Computed values

Q: What does harmonic transition-state theory on rev-vdW-DF2 give for the surface reaction Si(CH₃)₂(OC(CH₃)(CHC(CH₃)(O)))(ads) → Si(CH₃)(OC(CH₃)(CHC(CH₃)(O)))(ads) + CH₃(ads) on Ir(111) (remark: this method missed its lab check on barriers)?
A: The log10 of the forward rate constant in s⁻¹ at 200 °C is 9.5, the log10 of the forward rate constant in s⁻¹ at 300 °C is 10.0, the log10 of the forward rate constant in s⁻¹ at 400 °C is 10.3 and the log10 of the reverse rate constant in s⁻¹ at 300 °C, per site at unit coverages is 5.7.

Task: estimate the harmonic transition-state theory on optB88-vdW//rev-vdW-DF2 result for the reaction C2H4* → CH2CH* + H* on Co(0001) (remark: the same calculation in rev-vdW-DF2 missed its lab check on barriers).
Answer: log10 of the forward rate constant in s⁻¹ at 200 °C 7.8, log10 of the forward rate constant in s⁻¹ at 300 °C 8.7, log10 of the forward rate constant in s⁻¹ at 400 °C 9.4, log10 of the reverse rate constant in s⁻¹ at 300 °C, per site at unit coverages 8.5 and log10 of the reactive sticking probability at 300 °C 0.0

Q: What does harmonic transition-state theory on optB88-vdW//rev-vdW-DF2 give for the reaction Mo(CH3C(CH2)(CH3)N)((CH3)3CN)(N(CH3)2)2* → Mo((CH3)3CN)(N(CH3)2)2* + CH3C(CH2)(CH3)N* on Mo(321) (remark: the same calculation in rev-vdW-DF2 missed its lab check on barriers)?
A: The log10 of the forward rate constant in s⁻¹ at 200 °C is 3.5, the log10 of the forward rate constant in s⁻¹ at 300 °C is 5.1, the log10 of the forward rate constant in s⁻¹ at 400 °C is 6.3 and the log10 of the reverse rate constant in s⁻¹ at 300 °C, per site at unit coverages is -10.4.

Q: What does harmonic transition-state theory on optB88-vdW//rev-vdW-DF2 give for cyclo[C(C)CCHCHCHCH](ads) + O(ads) → cyclo[C(C)CCCHCHCH](ads) + OH(ads) on Ru(101̄5) (remark: the same calculation in rev-vdW-DF2 missed its lab check on barriers)?
A: The log10 of the forward rate constant in s⁻¹ at 200 °C, per site at unit coverages is -4.9, the log10 of the forward rate constant in s⁻¹ at 300 °C, per site at unit coverages is -1.8, the log10 of the forward rate constant in s⁻¹ at 400 °C, per site at unit coverages is 0.4 and the log10 of the reverse rate constant in s⁻¹ at 300 °C, per site at unit coverages is 4.3.

Q: What does harmonic transition-state theory on rev-vdW-DF2 give for the surface reaction between WO₂Cl₂* and BH₂* giving WO₂Cl* and BH₂Cl* on tungsten (110) (remark: this method missed its lab check on barriers; a pose with a barely broken bond is lower; an earlier saddle may be higher)?
A: The log10 of the forward rate constant in s⁻¹ at 200 °C, per site at unit coverages is 6.1, the log10 of the forward rate constant in s⁻¹ at 300 °C, per site at unit coverages is 7.2 and the log10 of the forward rate constant in s⁻¹ at 400 °C, per site at unit coverages is 7.9.

Q: What does harmonic transition-state theory on RPBE//rev-vdW-DF2 give for the elementary step CCHCH₂CCCH₂CHC* + * → CCHCH₂CCCHCHC* + H* on Rh(211)?
A: The log10 of the forward rate constant in s⁻¹ at 200 °C is 8.4, the log10 of the forward rate constant in s⁻¹ at 300 °C is 9.3, the log10 of the forward rate constant in s⁻¹ at 400 °C is 9.9 and the log10 of the reverse rate constant in s⁻¹ at 300 °C, per site at unit coverages is 3.7.

Task: estimate the harmonic transition-state theory on RPBE//rev-vdW-DF2 result for the reaction CH3C(CH)CH* → CH2C(CH)CH* + H* on Si-terminated hexagonal MoSi2(10-11).
Answer: log10 of the forward rate constant in s⁻¹ at 200 °C 2.0, log10 of the forward rate constant in s⁻¹ at 300 °C 3.8, log10 of the forward rate constant in s⁻¹ at 400 °C 5.1 and log10 of the reverse rate constant in s⁻¹ at 300 °C, per site at unit coverages 7.2

Q: What does harmonic transition-state theory on optB88-vdW//rev-vdW-DF2 give for the CH₂CH* → C₂H₂* + H* step on the Ni-terminated δ-Ni₂Si(100) slab (axes b < a < c) (remark: the same calculation in rev-vdW-DF2 missed its lab check on barriers)?
A: The log10 of the forward rate constant in s⁻¹ at 200 °C is 2.2, the log10 of the forward rate constant in s⁻¹ at 300 °C is 4.1, the log10 of the forward rate constant in s⁻¹ at 400 °C is 5.4 and the log10 of the reverse rate constant in s⁻¹ at 300 °C, per site at unit coverages is 7.3.

Task: estimate the harmonic transition-state theory on RPBE//rev-vdW-DF2 result for the reaction SiBr3Cl* → SiBr2Cl* + Br* on Si-terminated tetragonal WSi2(112) (remark: the reactant is unbound in this method, so this means little).
Answer: log10 of the forward rate constant in s⁻¹ at 200 °C 6.6, log10 of the forward rate constant in s⁻¹ at 300 °C 7.6 and log10 of the forward rate constant in s⁻¹ at 400 °C 8.4

Task: estimate the harmonic transition-state theory on rev-vdW-DF2 result for the cyclo[CH(SiCl₃)CHCHCHCH](a) → Cp(a) + SiCl₃(a) step on a CoSi(100) slab with mixed Co–Si termination (remark: this method missed its lab check on barriers).
Answer: log10 of the forward rate constant in s⁻¹ at 200 °C 0.5, log10 of the forward rate constant in s⁻¹ at 300 °C 2.7, log10 of the forward rate constant in s⁻¹ at 400 °C 4.2, log10 of the reverse rate constant in s⁻¹ at 300 °C, per site at unit coverages -5.8 and log10 of the reactive sticking probability at 300 °C -2.5

Q: What does harmonic transition-state theory on r²SCAN+rVV10//rev-vdW-DF2 give for the fragmentation of adsorbed SiI₂CH₂CHCH₂ into CH₂CHCH₂ and SiI₂ adspecies on Si-terminated CoSi₂(111) (remark: the same calculation in rev-vdW-DF2 missed its lab check on barriers)?
A: The log10 of the forward rate constant in s⁻¹ at 200 °C is 4.8, the log10 of the forward rate constant in s⁻¹ at 300 °C is 6.4, the log10 of the forward rate constant in s⁻¹ at 400 °C is 7.5 and the log10 of the reverse rate constant in s⁻¹ at 300 °C, per site at unit coverages is 7.0.

Task: estimate the harmonic transition-state theory on rev-vdW-DF2 result for the reaction SiCl(CH3)2* → Si(CH3)2* + Cl* on Cu(111) (remark: this method missed its lab check on barriers).
Answer: log10 of the forward rate constant in s⁻¹ at 200 °C 10.6, log10 of the forward rate constant in s⁻¹ at 300 °C 11.1, log10 of the forward rate constant in s⁻¹ at 400 °C 11.4 and log10 of the reverse rate constant in s⁻¹ at 300 °C, per site at unit coverages 11.8

Q: What does harmonic transition-state theory on optB88-vdW//rev-vdW-DF2 give for the reaction acac* → CH3C(CH)O* + CH3CO* on Al/Co-terminated CoAl(110) (acac: acetylacetonate) (remark: the same calculation in rev-vdW-DF2 missed its lab check on barriers)?
A: The log10 of the forward rate constant in s⁻¹ at 200 °C is 7.4, the log10 of the forward rate constant in s⁻¹ at 300 °C is 8.5, the log10 of the forward rate constant in s⁻¹ at 400 °C is 9.3 and the log10 of the reverse rate constant in s⁻¹ at 300 °C, per site at unit coverages is 5.9.

Task: estimate the harmonic transition-state theory on optB88-vdW//rev-vdW-DF2 result for the reaction CN* → C* + N* on Hf/N-terminated HfN(100) (remark: the same calculation in rev-vdW-DF2 missed its lab check on barriers; the program warned about an electronic state; a much lower path may exist).
Answer: log10 of the forward rate constant in s⁻¹ at 200 °C -24.3, log10 of the forward rate constant in s⁻¹ at 300 °C -17.9, log10 of the forward rate constant in s⁻¹ at 400 °C -13.5 and log10 of the reverse rate constant in s⁻¹ at 300 °C, per site at unit coverages 3.7